## monoclinic ordered Ge0.6Si0.4 [Cm], neutral point defect V(Si) (site 3 of 4), 30-atom supercell
GGA-PBEsol results
mean outward shift of the defect site's first shell of neighbours: -0.534 Å
largest shift of a host atom: 1.924 Å

## trigonal ordered Sc0.5Ga0.5N(11-20) [P3m1], 5.0 Å thin film
GGA-PBEsol results
surface energy: 1.6 J/m²

## orthorhombic AlBN2 [Amm2]
rVV10 results
density: 2.437 g/cm³
mean distance to the nearest neighbour: 1.559 Å
lattice constant a: 6.451 Å
lattice constant b: 8.494 Å
lattice constant c: 4.910 Å
mean distance from B to its 3 nearest neighbours: 1.497 Å

## titanium nitride (TiN), (001) slab, 6.4 Å thin film
MEAM (force field) results
surface energy: 1.3 J/m²

## 2H-tungsten disulfide [P63/mmc], (0001) biaxial strain, ε∥ = +3%
optB88-vdW results
calculated widest gap near the Fermi level: 0.638 eV
calculated gap between filled and empty levels: 0.638 eV
experiment: unstrained WS2 (P63/mmc): band gap 1.35 eV (indirect, bulk)

## hexagonal ordered Si0.5Ge0.5(0001) [P63/mmc], H-terminated 19.3 Å slab
GLLB-SC results
calculated band gap: 1.3 eV
experiment: Si0.5Ge0.5 (alloy, amorphous): optical gap 1.43 eV (film, hydrogenated a-Si,Ge:H, about 50 at.% Ge, magnetron sputtered, Tauc plot)

## Y2Pt2SnGe [P-4m2]
SCAN results
density of states within about 0.4 eV of the Fermi level: 0.859 states/eV per atom
energy of mixing from YPtSn and YPtGe in the F-43m structure: 13.84 meV/atom

## hexagonal cadmium sulfide (CdS) [P63/mmc], (10-10) slab, 9.9 Å thin film
LDA results
electron affinity: 5.3 eV
experiment: CdS (P63mc): electron affinity 4.5 eV (approximate value)